Computed values

Lu substituting for Zr (4-fold site) in Zr3GeO8 (I-42m, No. 121) (on 1 of 6 sublattice sites) was studied in DFT (PBEsol), where its net spin moment of the cell equals 0.951 μB and its largest spin moment on one atom equals 0.088 μB.
the ordered AlP0.5As0.25Sb0.25(010) surface (Cm, No. 8) (6.1-Å-thick slab) was studied in PBE+D4 (remark: doubtful: it includes the strain energy of another functional's geometry), where its surface energy equals 0.96 J/m2.
ScInAlN3 (P3m1) was studied in DFT (PBEsol), where its electron effective mass equals 0.52 m_e.
Within DFT (PBEsol), the (100) surface plane of hafnium zirconium titanium nitride HfZrTi4N6 (C2/m, No. 12) (9.2-Å-thick slab) is found to have a mean distance to the nearest neighbour of 2.083 Å, a distance between the film's outermost nuclei of 7.638 Å and a shortest distance between two atoms of 2.015 Å.
Within LDA (VWN), a neutral vacant Ge site in rutile GeO2 (P42/mnm, No. 136) (24-atom supercell) (remark: doubtful: the moment doesn't fit the electron count, so bands are partly filled on this k-mesh) is found to have a net spin moment of the cell of 3.657 μB and a largest spin moment on one atom of 0.455 μB.
N substituting for O (next to 2 Ge and 1 Ti) in TiGeO4 (Cmmm, No. 65) (6.25% N doping) was studied in r2SCAN meta-GGA, where its lattice constant a equals 6.403 Å, its lattice constant b equals 6.471 Å, its lattice constant c equals 2.906 Å, its mean distance from the doped site to its 3 nearest neighbours equals 1.974 Å and its change in volume per atom equals 1.106 %.
C substituting for N (next to 3 Si) in ordered Ge1.5Si1.5N4 (P-6, No. 174) (12.5% C doping) was studied in DFT-LDA (remark: doubtful), where its calculated widest gap near the Fermi level equals 1.359 eV.
Within DFT (PBEsol), the (10-10) surface plane of titanium molybdenum nitride TiMoN2 (P-3m1, No. 164) (12.3-Å-thick slab) is found to have a work function of 3.91 eV.
Within DFT (PBEsol), ordered Hf0.25Ti0.75Si2 (C222, No. 21) is found to have a density of states within about 0.4 eV of the Fermi level of 0.331 states/eV per atom.
Ga2C3N6 (R-3c, No. 167) was studied in DFT (PBEsol), where its lattice constant a equals 5.596 Å, its lattice constant c equals 27.87 Å, its density equals 3.421 g/cm³, its mean distance to the nearest neighbour equals 1.372 Å and its mean distance from Ga to its 6 nearest neighbours equals 2.063 Å.
Within r2SCAN meta-GGA, Sr3Si6N2O12 (P-3, No. 147) is found to have a formation energy of -2.94 eV/atom.
ZnCd3Se2S2 (Pm) was studied in revPBE+D3 (remark: doubtful: it includes the strain energy of another functional's geometry), where its energy of mixing from Zn2SeS and Cd2SeS in the Pmn21 structure equals 13.08 meV/atom.